DFT results

Calculations on CuBrCl (P21/m) with r²SCAN+D3(BJ) (remark: doubtful) yield a G_H of 11.13 GPa, a Young's modulus E in the Hill approximation of 28.14 GPa, a largest local magnetic moment (spin contribution) of 0.529 μB and a Hill-averaged Poisson ratio of 0.264.

Calculations on KSrCO3F (P-6m2) with DFT-PBEsol yield a G_H of 22.75 GPa, a Young's modulus E in the Hill approximation of 59.08 GPa, a C11 of 86.94 GPa, a C12 of 41.66 GPa and a C13 of 18.68 GPa.

With DFT (r2SCAN), we obtain for gallium aluminum nitride (GaAl2N3) (Immm) a G_H of 206.8 GPa, a Young's modulus E in the Hill approximation of 493.1 GPa, a Hill-averaged Poisson ratio of 0.192, a longitudinal sound speed in the polycrystalline material of 10.11 km s⁻¹ and a polycrystalline shear wave velocity of 6.237 km s⁻¹.

With SevenNet-0 (machine-learned potential), we obtain for zirconium titanium oxide (Zr5TiO3) (P31m) a G_H of 38.86 GPa, a Young's modulus E in the Hill approximation of 109.5 GPa, a highest Gamma-point phonon wavenumber of the calculated cell of 432.7 cm-1, an energy of mixing ΔE_mix (reference states: Ti2O and Zr2O, both in space group P-3m1) of -37.03 meV atom⁻¹, a Hill-averaged Poisson ratio of 0.409 and a longitudinal sound speed in the polycrystalline material of 6.094 km s⁻¹.